First-principles data

Crystal, System, Theory, Remark, ²⁹Si isotropic hyperfine coupling constant [MHz], A_dip(²⁹Si) (A∥ = A_iso + 2A_dip) [MHz]
4H-CSi, "B_Si–Mg_Si complex, 4H polytype, charge 0, spin 3/2, on the quasi-cubic site of Si and the quasi-cubic site of Si, about C1 symmetry, nucleus: Si with 4 C at 1.85 to 1.88 Å, 5.08 Å from the atom with the most spin", r²SCAN on HSE06 geometries, the ground state is unsure; the isotropic part lacks core polarization, 8.96, -0.39
diamond cubic Si, "In_Si–Pt_Si complex, charge 0, spin 1/2, about Cs symmetry, nucleus: Si with 4 Si at 2.35 to 2.36 Å, 3.76 Å from the atom with the most spin, mean of 2 alike", PBEsol on HSE06 geometries, the isotropic part lacks core polarization, -18.1, -3.37